DFT results

According to r2SCAN+rVV10, SrCa5Se6 [C2/m] has a phonon contribution to the Helmholtz free energy (T = 50 K) of 27 meV atom⁻¹, a phonon contribution to the Helmholtz free energy (T = 100 K) of 23 meV atom⁻¹, a phonon contribution to the Helmholtz free energy (T = 200 K) of 3 meV atom⁻¹, a phonon contribution to the Helmholtz free energy (T = 298 K) of -29 meV atom⁻¹, a phonon contribution to the Helmholtz free energy (T = 600 K) of -169 meV atom⁻¹ and a phonon contribution to the Helmholtz free energy (T = 1000 K) of -415 meV atom⁻¹.
At the r2SCAN+U and HSE06 level, CrTiWO6 [P42nm] shows a highest electromechanical coupling k² in the thickness-shear mode of 0.1 %, a highest transverse thin-film piezoelectric coefficient e31,f of 0.15 C/m2 and an energy harvesting figure of merit in the optimum orientation of 0.08 GPa.
At the r2SCAN+rVV10 level, ordered In0.25Al0.75Sb [P-43m] shows a cV(298 K) of 0.270 J/(g K).
At the HSE06 + spin-orbit coupling level, YMgTl [P-62m] shows an undoped Seebeck coefficient at room temperature in the density-of-states scattering model of -5 μV K⁻¹, an undoped Seebeck coefficient at 600 K in the density-of-states scattering model of 0 μV K⁻¹ and an undoped Seebeck coefficient at 900 K in the density-of-states scattering model of 8 μV K⁻¹.